r²SCAN+rVV10 predicts that Tl2Cu2SnTe4 (space group Ibam) (no spin) has a V/N of 30 Å³ per atom.
r²SCAN+rVV10 predicts that Hf2TeO6 (space group C2/c) has a theoretical density of 8.59 g/cm3, an E_hull (compound itself excluded from the hull) of 101 meV/atom and an atomisation energy per atom of 6.52 eV per atom.
a learned potential, quasi-harmonic to first order, on a structure that the potential relaxed and DFT didn't predicts that Ba2VSi2O7Br (space group P4bm) has an axial thermal expansivity (1/c)(dc/dT) at 300 K from an ML potential of 16.8 ppm/K.
DFT-r2SCAN predicts that Tl2MnSe4 (space group I-4) has a maximum magnetic moment on an individual atom of 4.24 μ_B, a μ_0M_s of 0.00 T and a lowest energy among non-FM spin configurations, referenced to FM of -23.2 meV per magnetic atom.
DFT-r2SCAN predicts that RbBa2Ta3O10 (space group Amm2) has a formation enthalpy of -3.1 eV per atom.
DFT-r2SCAN predicts that La2MnAlO6 (space group I4/mmm) has a formation enthalpy of -3.3 eV per atom.
DFT-PBE predicts that TaAs (space group I41md) has a theoretical density of 12.08 g/cm3, an E_hull (compound itself excluded from the hull) of -35 meV/atom, an atomisation energy per atom of 6.10 eV per atom and a N(EF) of 0.05 per eV per atom.
DFT-r2SCAN gives BaPb4WO8 (space group P-4n2) a formation enthalpy of -1.9 eV per atom.
DFT-r2SCAN gives AlVMo2O6 (space group R32) a V/N of 10 Å³ per atom.
DFT-r2SCAN predicts that CaMgN2 (space group P63/mmc) has a formation enthalpy of -0.6 eV per atom.
r²SCAN+U predicts that AgVF7 (space group P21) has a magnetic moment of 0.1 μB per atom.
DD-r²SCANH with spin-orbit coupling predicts that Pb2CdF6 (space group Immm) has a calculated energy band gap of 6.6 eV.
DFT-r2SCAN predicts that Mg2VMoO6 (space group R3) has a maximum magnetic moment on an individual atom of 1.40 μ_B, a μ_0M_s of 0.34 T, an absolute value of the spin polarization at EF of 100 % and a lowest energy among non-FM spin configurations, referenced to FM of 18 meV per magnetic atom.
DFT-r2SCAN predicts that monoclinic LiMnO2 (space group C2/m) has a calculated energy band gap of 1.8 eV.
DFT-r2SCAN predicts that Y2Pd3ZnSi2 (space group P21) has a theoretical density of 7.29 g/cm3, an E_hull (compound itself excluded from the hull) of 73 meV/atom, an atomisation energy per atom of 4.78 eV per atom and a N(EF) of 0.36 per eV per atom.
the learned potential PET-MAD gives LuAuBe (space group P63/mmc) an E(lowest other structure found) − E(crystal) from an ML potential at its own optimized geometries of -40 meV/atom.